{"compound": "boron nitride", "space_group": "F-43m, cubic", "system": "lattice B atom given an initial recoil energy, bonded to 4 N, 184-atom cell at 0 K, kicked along [0.27 -0.77 1], 48° from pointing at a bonded neighbour, on a line that passes 0.6 Å from the B atom 2.5 Å ahead", "method": "r²SCAN molecular dynamics", "peak kinetic energy of the most energetic secondary recoil for a primary recoil of 11.9 eV [eV]": 1.6, "peak kinetic energy of the most energetic secondary recoil for a primary recoil of 14.3 eV [eV]": 1.6, "peak kinetic energy of the most energetic secondary recoil for a primary recoil of 17.2 eV [eV]": 1.8, "peak kinetic energy of the most energetic secondary recoil for a primary recoil of 20.6 eV [eV]": 4.1, "peak kinetic energy of the most energetic secondary recoil for a primary recoil of 24.8 eV [eV]": 2.2, "peak kinetic energy of the most energetic secondary recoil for a primary recoil of 27.1 eV [eV]": 5.0}